Computed values

When Ge1 Mg1 N2 (No. 156) is calculated with DFT (LDA), the stiffness matrix element C33 is 302.2 GPa and the stiffness matrix element C44 is 59.99 GPa.